1. CaMoN2 in P63/mmc: SOGGA11 cell volume per atom 11.2 Å3/atom
2. cubic ordered InAs0.75P0.25 in Pm-3m, cubic: r2SCAN+D4 cell volume per atom 22.2 Å3/atom